{"compound": "rhombohedral ordered Mg0.5Cd0.5In2O4", "space_group": "No. 160", "system": "neutral vacancy on the O sublattice (V_O) (next to 3 In and 1 Mg), 28 atoms per supercell", "method": "HSE06", "theoretical widest band gap in the vicinity of the Fermi level [eV]": 0.763, "theoretical gap between the highest occupied and lowest unoccupied levels [eV]": 0.763}
{"compound": "trigonal SrPt2B", "space_group": "No. 153", "method": "mBEEF", "average DOS within approximately ±0.4 eV of the Fermi level [states/eV per atom]": 0.348}
{"compound": "In3GaPSb3", "space_group": "Cm", "system": "(010) surface, 4.4 Å film", "method": "HSE06", "theoretical electronic band gap [eV]": 1.8}
{"compound": "orthorhombic CaHOF", "space_group": "No. 31", "system": "(100) surface, thickness t = 10.6 Å", "method": "r2SCAN+rVV10", "theoretical minimum direct energy gap [eV]": 4.879}
{"compound": "trigonal GePbC", "space_group": "No. 164", "system": "(11-20) surface, thickness t = 5.8 Å", "method": "LDA", "theoretical electronic band gap [eV]": 0.0}
{"compound": "monoclinic Mg4MnNi7", "space_group": "No. 10", "system": "dopants far apart", "method": "HSE06", "remark": "doubtful: it includes the strain energy of another functional's geometry", "pair association energy (negative favors association) [eV]": 2.093}
{"compound": "Sc2Pd2Pb", "space_group": "P4/mbm", "system": "neutral Pb vacancy, 30-atom cell", "method": "r2SCAN+SOC", "average DOS within approximately ±0.4 eV of the Fermi level [states/eV per atom]": 0.572}
{"compound": "Cs5AuAs2", "space_group": "R-3m", "method": "HSE06", "average volume per atom [Å^3/atom]": 41}
{"compound": "triclinic Ba2LaRuO6", "space_group": "No. 2", "system": "Ge substitutional on O (Ge_O) (site 2 of 3), site fraction 1/18", "method": "HSE06", "remark": "not the ground state", "theoretical gap between the highest occupied and lowest unoccupied levels [eV]": 1.238, "total spin magnetic moment of the cell [μB]": 7, "largest local spin magnetic moment μ_spin [μB]": 1.837}
{"compound": "Hf4SbAs2P", "space_group": "P-6m2", "method": "r2SCAN", "average volume per atom [Å^3/atom]": 20}
{"compound": "rocksalt indium arsenide", "system": "Si substitutional on In (Si_In), site fraction 1/16", "method": "r2SCAN", "cell parameter a [angstrom]": 5.665, "average distance from the dopant site to its 6 nearest neighbors [angstrom]": 2.590, "per-atom volume change ΔV/V0 [%]": -1.095}
{"compound": "Sc5Cu5O13", "space_group": "P1", "system": "Y substituting for Sc (site 3 of 5), 10% Y", "method": "HSE06", "remark": "doubtful", "theoretical widest band gap in the vicinity of the Fermi level [eV]": 0.780, "theoretical gap between the highest occupied and lowest unoccupied levels [eV]": 0.572, "total spin magnetic moment of the cell [μB]": 4, "largest local spin magnetic moment μ_spin [μB]": 0.694}
{"compound": "tetragonal Rb2CuAuCl2Br4", "space_group": "No. 139", "system": "(100) surface, thickness t = 3.7 Å", "method": "r2SCAN", "surface energy per unit area [J/m²]": 0.2}
{"compound": "rhombohedral ZnBi2MnO6", "space_group": "No. 146", "method": "DD-PBE0", "theoretical widest band gap in the vicinity of the Fermi level [eV]": 2.040, "theoretical gap between the highest occupied and lowest unoccupied levels [eV]": 2.040, "largest local spin magnetic moment μ_spin [μB]": 2.789}
{"compound": "tetragonal Cs2PbCl2At2", "space_group": "No. 139", "system": "neutral H interstitial defect (H_i), 35 atoms per supercell", "method": "HSE06", "remark": "doubtful: the k-points may have missed a band edge, or a crossing of bands", "theoretical widest band gap in the vicinity of the Fermi level [eV]": 3.161, "theoretical gap between the highest occupied and lowest unoccupied levels [eV]": 3.161}
{"compound": "monoclinic Sr2In2O5", "space_group": "No. 12", "method": "PBEsol", "remark": "doubtful", "hole conductivity effective mass (directional harmonic mean) [m_0]": 1.568}
{"compound": "orthorhombic indium monoselenide", "space_group": "No. 59", "system": "Pb substitutional on In (Pb_In) (6-fold site), site fraction 1/12", "method": "PBEsol", "substitutional energy [eV]": 0.0}
{"compound": "triclinic Cr3AgO8", "space_group": "No. 2", "system": "Mn substitutional on Cr (Mn_Cr) (6-fold site), site fraction 1/9", "method": "HSE06", "cell parameter a [angstrom]": 5.119, "lattice parameter b [angstrom]": 5.045, "c [angstrom]": 7.222, "average distance from the dopant site to its 6 nearest neighbors [angstrom]": 1.998, "per-atom volume change ΔV/V0 [%]": 0.430}
{"compound": "La3IrPt2", "space_group": "C2/m", "system": "Ag substituting for Pt (site 2 of 2), 1 in 12", "method": "LDA", "remark": "doubtful: it includes the strain energy of another functional's geometry", "substitutional energy [eV]": 2.0}
{"compound": "tetragonal ordered Rb0.5Na0.5MgBi", "space_group": "No. 99", "system": "neutral vacancy on the Na sublattice (V_Na), 24 atoms per supercell", "method": "DD-r2SCANH", "theoretical gap between the highest occupied and lowest unoccupied levels [eV]": 0.000, "largest local spin magnetic moment μ_spin [μB]": 0.119}
{"compound": "orthorhombic Bi3AsS6", "space_group": "No. 36", "system": "Sb substitutional on S (Sb_S) (next to 1 As and 3 Bi), site fraction 1/24", "method": "BLYP", "remark": "doubtful", "total spin magnetic moment of the cell [μB]": 0.000, "largest local spin magnetic moment μ_spin [μB]": 0.000}
{"compound": "tetragonal Rh2CoSn", "space_group": "No. 139", "method": "N12", "enthalpy of formation [eV per atom]": -0.3}
{"compound": "Ba2WO5", "space_group": "Pnma", "system": "Cs substituting for Ba (site 1 of 2), 1 in 8", "method": "r2SCAN", "total spin magnetic moment of the cell [μB]": 1, "largest local spin magnetic moment μ_spin [μB]": 0.274}
{"compound": "Ta2AuAl", "space_group": "P4mm", "system": "(110) surface, 10.1 Å film", "method": "HSEsol", "average DOS within approximately ±0.2 eV of the Fermi level [states/eV per atom]": 0.432}